Computed values

| Compound | Symmetry | Method | E_form [eV per atom] |
|---|---|---|---|
| hexagonal LaPtGa | P-62m | BEEF-vdW | -1.02 |
| tetragonal KLaAsCl | P4/mmm | r2SCAN+rVV10 | -1.86 |